Calculated properties

r2SCAN gives a Ga atom (bonded to 4 O; 2.39 Å from the defect) at interstitial H (charge -1; as a hydroxyl; nearest metals Zn at 2.3 Å, Ga at 2.4 Å, Zn at 2.6 Å, Ga at 2.7 Å and Zn at 2.7 Å) in a-InGaZnO4 (remark: such values missed their lab check; a learned potential made the glass; the structure isn't a minimum in HSE06; it may ionize in a larger cell; metals trap two of the electrons, and in HSE06 such forms are almost never as stable as charge +1; includes a lasting rearrangement of the glass) a quadrupole coupling C_Q of ⁷¹Ga of 25.7 MHz and a field-gradient asymmetry η of 0.74. LAK on r2SCAN geometries predicts that a Ga atom (bonded to 4 O at 1.81 to 1.88 Å) in amorphous multicomponent oxide with In, Ga and Zn cations in a mole ratio of 1:3:2 (quenched, defect-free, sample ID 5) (remark: such values missed their lab check; a learned potential made the glass) has a quadrupole coupling C_Q of ⁷¹Ga of -18.5 MHz. LAK on r2SCAN geometries gives a Ga atom (bonded to 4 O; 3.27 Å from the defect) at interstitial H (charge -1; as a hydroxyl; nearest metals Ga at 2.2 Å, Ga at 2.7 Å, Ga at 3.0 Å, Ga at 3.2 Å and Ga at 3.3 Å) in a-Ga2O3 (remark: such values missed their lab check; a learned potential made the glass; metals trap two of the electrons, and in HSE06 such forms are almost never as stable as charge +1; includes a lasting rearrangement of the glass) a quadrupole coupling C_Q of ⁷¹Ga of -16.6 MHz.